Computed values

diamond cubic Si, Zn_Si–B_Si, C3v-symmetric defect, net charge -1 by HSE06 at r2SCAN's lattice → average B–Si bond length (3 bonds of the defect B, 64-site supercell, single k-point) 2.042 Å